{"compound": "tetragonal AgCuIn4", "space_group": "No. 97", "system": "magnesium substitutional on silver, 1 in 4", "method": "DFT (PBE)", "unit-cell parameter a [Å]": 6.821, "c lattice constant [Å]": 5.703, "⟨d_NN⟩ (dopant site, 10-fold coordination) [Å]": 2.936, "atomic volume change ΔΩ/Ω_0 [%]": 0.941}
{"compound": "monoclinic TiPt3Si4", "space_group": "No. 6", "method": "r2SCAN meta-GGA", "unit-cell parameter a [Å]": 5.543, "cell parameter along the b axis [Å]": 3.563, "c lattice constant [Å]": 6.193}
{"compound": "rhombohedral silicon carbide", "space_group": "No. 160", "system": "under +2% of biaxial strain in the (111) plane", "method": "DFT (PBEsol)", "unit-cell parameter a [Å]": 3.144, "c lattice constant [Å]": 7.529}
{"compound": "rhombohedral Sn2CGe", "space_group": "No. 160", "method": "DFT-LDA", "unit-cell parameter a [Å]": 3.871, "c lattice constant [Å]": 19.70, "density [g/cm3]": 6.276, "mean nearest-neighbour distance [Å]": 2.301, "shortest interatomic distance [Å]": 2.184}